DFT results

When rutile TiO2 with 1 Sr for Ti and 2 Ta for Ti in 16 formula units (lowest arrangement found, stress-free, space group P1, the ideal rutile cell's axes a ≤ b) is calculated with DFT-PBEsol (remark: the same calculation in PBEsol on the r2SCAN+rVV10 structure missed its lab check; the rutile cell can't hold a distortion that may lower it), the ion-clamped dielectric constant in the a direction is 6.57, the clamped-ion permittivity along the b axis is 6.60 and the optical-frequency dielectric constant for E ∥ c is 7.58.
When a (110)-oriented BaTiO3/CaTiO3 perovskite superlattice (1 and 1 cation planes in turn, stress-free, space group Amm2, pseudocubic axes a ≤ b) is calculated with DFT-PBEsol (remark: the same calculation in PBEsol on the r2SCAN+rVV10 structure missed its lab check; functionals give different forms of the perovskite cell), the ion-clamped dielectric constant in the a direction is 5.68, the clamped-ion permittivity along the b axis is 4.92 and the optical-frequency dielectric constant for E ∥ c is 5.70.
We ran PBEsol on r2SCAN+rVV10 geometries on the perovskite phase of PbTiO3 ((111) film strained biaxially by +2%, Cm symmetry, apc ≤ bpc ≤ cpc) (remark: this method missed its lab check) and found that its ion-clamped dielectric constant in the a direction is 7.33, its clamped-ion permittivity along the b axis is 7.33 and its optical-frequency dielectric constant for E ∥ c is 7.00.
We ran DFT (LDA) on an anatase TiO2 supercell of 16 formula units with 1 In and 1 Sb substituting for Ti (most stable configuration found, fully relaxed, Pm symmetry, ideal anatase axes, a ≤ b) (remark: the same calculation in PBEsol on the r2SCAN+rVV10 structure missed its lab check) and found that its ion-clamped dielectric constant in the a direction is 6.43, its clamped-ion permittivity along the b axis is 6.30 and its optical-frequency dielectric constant for E ∥ c is 5.91.
We ran PBEsol on r2SCAN+rVV10 geometries on perovskite SrZrO3 with 4 Zr replaced by Hf in a supercell of 8 formula units (one stress-free SQS supercell, P-1 symmetry, apc ≤ bpc ≤ cpc) (remark: this method missed its lab check) and found that its ion-clamped dielectric constant in the a direction is 4.53, its clamped-ion permittivity along the b axis is 4.56 and its optical-frequency dielectric constant for E ∥ c is 4.56.
We ran DFT-PBEsol on a B1-MgO/B1-ZnO (111) superlattice (alternating slabs of 2 and 2 cation planes, no applied stress, R-3m, pseudocubic basis (a ≤ b ≤ c)) (remark: the same calculation in PBEsol on the r2SCAN+rVV10 structure missed its lab check) and found that its ion-clamped dielectric constant in the a direction is 4.11, its clamped-ion permittivity along the b axis is 4.11 and its optical-frequency dielectric constant for E ∥ c is 4.11.
We ran PBEsol on r2SCAN+rVV10 geometries on perovskite SrTiO3 with 4 Sr replaced by Ba in a supercell of 8 formula units (one quasi-random cell, (110) film clamped to the lattice of SrRuO3, space group Ama2, pseudocubic axes a ≤ b) (remark: this method missed its lab check; functionals give different space groups; for one orientation of the dopants) and found that its ion-clamped dielectric constant in the a direction is 6.10, its clamped-ion permittivity along the b axis is 6.10 and its optical-frequency dielectric constant for E ∥ c is 6.38.
When perovskite-phase BaZrO3 with 1 aluminum substituted for zirconium and 1 hydrogen interstitial for every 8 formula units (lowest-energy configuration found, zero stress, space group P1, pseudocubic axes with a ≤ b ≤ c) is calculated with DFT-PBEsol (remark: the same calculation in PBEsol on the r2SCAN+rVV10 structure missed its lab check), the ion-clamped dielectric constant in the a direction is 4.83, the clamped-ion permittivity along the b axis is 4.84 and the optical-frequency dielectric constant for E ∥ c is 4.80.
When a (111) superlattice of perovskite SrTiO3 and BaZrO3 (1 and 1 cation planes in turn, stress-free, space group P1, pseudocubic axes a ≤ b ≤ c) is calculated with DFT (LDA) (remark: the same calculation in PBEsol on the r2SCAN+rVV10 structure missed its lab check; its symmetry isn't settled), the ion-clamped dielectric constant in the a direction is 5.50, the clamped-ion permittivity along the b axis is 5.50 and the optical-frequency dielectric constant for E ∥ c is 5.55.
When perovskite SrHfO3 with 2 Bi substituting for Sr and 1 Sr vacancy per 8 formula units (most stable of the arrangements considered, mechanically free, symmetry Pm, pseudocubic a, b, c from shortest to longest) is calculated with DFT (LDA) (remark: the same calculation in PBEsol on the r2SCAN+rVV10 structure missed its lab check), the ion-clamped dielectric constant in the a direction is 4.94, the clamped-ion permittivity along the b axis is 4.67 and the optical-frequency dielectric constant for E ∥ c is 4.82.
When rutile-structured TiO2 with Ti-site co-substitution of 2 Zn and 4 Ta per 12-f.u. supercell (lowest arrangement found, stress-free, space group Cmmm, the ideal rutile cell's axes a ≤ b) is calculated with DFT (LDA) (remark: the same calculation in PBEsol on the r2SCAN+rVV10 structure missed its lab check), the ion-clamped dielectric constant in the a direction is 6.50, the clamped-ion permittivity along the b axis is 6.50 and the optical-frequency dielectric constant for E ∥ c is 6.96.
We ran DFT (LDA) on perovskite BaTiO3 with 2 Bi for Ba and 2 Sc for Ti in 8 formula units (one quasi-random cell, stress-free, space group Cm, pseudocubic axes a ≤ b ≤ c) (remark: the same calculation in PBEsol on the r2SCAN+rVV10 structure missed its lab check) and found that its ion-clamped dielectric constant in the a direction is 5.96, its clamped-ion permittivity along the b axis is 5.96 and its optical-frequency dielectric constant for E ∥ c is 5.59.
We ran DFT-PBEsol on perovskite BaTiO3 with 1 Ba replaced by Sr and 1 Ti by Zr in a supercell of 8 formula units (one stress-free SQS supercell, R3m symmetry, apc ≤ bpc ≤ cpc) (remark: the same calculation in PBEsol on the r2SCAN+rVV10 structure missed its lab check) and found that its ion-clamped dielectric constant in the a direction is 5.74, its clamped-ion permittivity along the b axis is 5.74 and its optical-frequency dielectric constant for E ∥ c is 5.74.
When perovskite SrZrO3 with 1 Sr replaced by La and 1 O by N in a supercell of 8 formula units (most stable of the arrangements considered, mechanically free, symmetry Pm, pseudocubic a, b, c from shortest to longest) is calculated with PBEsol on r2SCAN+rVV10 geometries (remark: this method missed its lab check), the ion-clamped dielectric constant in the a direction is 4.87, the clamped-ion permittivity along the b axis is 4.85 and the optical-frequency dielectric constant for E ∥ c is 4.98.
We ran DFT (LDA) on rock-salt MgO with 2 Hf for Mg and 2 Mg vacancies per 16 formula units (lowest-energy configuration found, zero stress, space group C2/m, pseudocubic axes with a ≤ b ≤ c) (remark: the same calculation in PBEsol on the r2SCAN+rVV10 structure missed its lab check) and found that its ion-clamped dielectric constant in the a direction is 3.43, its clamped-ion permittivity along the b axis is 3.42 and its optical-frequency dielectric constant for E ∥ c is 3.42.
We ran PBEsol on r2SCAN+rVV10 geometries on rock-salt CaO with 2 Sr for Ca in 16 formula units (one quasi-random cell, stress-free, space group Fmmm, pseudocubic axes a ≤ b ≤ c) (remark: this method missed its lab check) and found that its ion-clamped dielectric constant in the a direction is 3.86, its clamped-ion permittivity along the b axis is 3.86 and its optical-frequency dielectric constant for E ∥ c is 3.86.
We ran PBEsol on r2SCAN+rVV10 geometries on the 8-formula-unit perovskite SrZrO3 cell containing 2 In in place of Zr and 1 vacant O site (most stable of the arrangements considered, mechanically free, symmetry Pm, pseudocubic a, b, c from shortest to longest) (remark: this method missed its lab check) and found that its ion-clamped dielectric constant in the a direction is 4.46, its clamped-ion permittivity along the b axis is 4.65 and its optical-frequency dielectric constant for E ∥ c is 4.65.
We ran DFT-PBEsol on the perovskite phase of KTaO3 ((110) film at 0% biaxial strain, space group Pm-3m, pseudocubic axes a ≤ b) (remark: the same calculation in PBEsol on the r2SCAN+rVV10 structure missed its lab check) and found that its ion-clamped dielectric constant in the a direction is 5.47, its clamped-ion permittivity along the b axis is 5.47 and its optical-frequency dielectric constant for E ∥ c is 5.47.
When perovskite BaZrO3 with 1 Y for Zr and 1 interstitial H in 8 formula units (lowest arrangement found, stress-free, space group P1, pseudocubic axes a ≤ b ≤ c) is calculated with PBEsol on r2SCAN+rVV10 geometries (remark: this method missed its lab check), the ion-clamped dielectric constant in the a direction is 4.81, the clamped-ion permittivity along the b axis is 4.76 and the optical-frequency dielectric constant for E ∥ c is 4.85.
When anatase TiO2 with 4 P for Ti and 1 Ti vacancy in 12 formula units (lowest arrangement found, stress-free, space group P1, the ideal anatase cell's axes a ≤ b) is calculated with PBEsol on r2SCAN+rVV10 geometries (remark: this method missed its lab check; the anatase cell is partly reconstructed), the ion-clamped dielectric constant in the a direction is 4.83, the clamped-ion permittivity along the b axis is 4.82 and the optical-frequency dielectric constant for E ∥ c is 4.58.
When perovskite BaTiO3 with 1 Ba replaced by Na and 1 Ti by Ta in a supercell of 8 formula units (unstressed Cm phase, single quasi-random configuration, pseudocubic frame with a ≤ b ≤ c) is calculated with DFT-PBEsol (remark: the same calculation in PBEsol on the r2SCAN+rVV10 structure missed its lab check), the ion-clamped dielectric constant in the a direction is 5.88, the clamped-ion permittivity along the b axis is 5.88 and the optical-frequency dielectric constant for E ∥ c is 5.84.
When perovskite BaTiO3 with 1 Ca for Ba and 1 Hf for Ti in 8 formula units (one quasi-random cell, stress-free, space group R3m, pseudocubic axes a ≤ b ≤ c) is calculated with DFT-PBEsol (remark: the same calculation in PBEsol on the r2SCAN+rVV10 structure missed its lab check), the ion-clamped dielectric constant in the a direction is 5.70, the clamped-ion permittivity along the b axis is 5.70 and the optical-frequency dielectric constant for E ∥ c is 5.70.
We ran DFT (LDA) on anatase TiO2 with 1 Bi for Ti and 1 F for O in 16 formula units (lowest arrangement found, stress-free, space group P1, the ideal anatase cell's axes a ≤ b) (remark: the same calculation in PBEsol on the r2SCAN+rVV10 structure missed its lab check; functionals give different space groups) and found that its ion-clamped dielectric constant in the a direction is 6.48, its clamped-ion permittivity along the b axis is 6.86 and its optical-frequency dielectric constant for E ∥ c is 6.26.